Sc3Ru2Ir (P4/mmm) | PET-OMAD-S (machine-learned potential) (remark: without LO-TO splitting) | maximum zone-center phonon frequency (no LO-TO splitting): 305 cm-1